| compound | symmetry | case | method | work function [eV] |
|---|---|---|---|---|
| Y4GaThS4 (yttrium gallium thorium sulfide) | I4/m | (001) surface | PBEsol | 2.93 |
| Tb2Fe2NiSi5 (terbium iron nickel silicide) | Ibam | (021) surface | r2SCAN | 4.14 |
| Ti2CoAl2Si (titanium cobalt aluminum silicide) | Cmcm | (101) surface | r2SCAN | 4.37 |
| Zr3Sn2C2 (zirconium tin carbide) | R-3m | (0001) surface | r2SCAN | 5.16 |
| intermetallic ThRu2Ga2(133) surface | Fddd | - | r2SCAN | 4.10 |
| intermetallic SrPd2Sn(11-24) surface | P6_3/mmc | - | r2SCAN | 3.48 |
| Ni6AcLa2B6C3(011) surface | Immm | spin polarization neglected | r2SCAN | 2.06 |
| WP (tungsten phosphide) | I4_1md | (110) surface | r2SCAN | 4.68 |
| Ti3WC4 (titanium tungsten carbide) | P6_3/mmc | (10-10) surface | r2SCAN | 4.08 |
| TiRu4Si5 (titanium ruthenium silicide) | P4/mmm | (001) surface | r2SCAN | 5.31 |
| intermetallic BaPtIn2(010) surface | Cmcm | - | r2SCAN | 2.23 |
| W2Nb3Si3C(111) surface | P4/mmm | - | r²SCAN+rVV10 | 4.45 |
| Co3Si (cobalt silicide) | Cmcm | (110) surface | r2SCAN | 4.38 |
| Zr4Ge5As(010) surface | Cmcm | - | r2SCAN | 5.05 |
| intermetallic ZrRuIrGa(011) surface | Pmmm | - | r2SCAN | 4.22 |
| Zr5CN4(101) surface | C2/m | - | r2SCAN | 2.31 |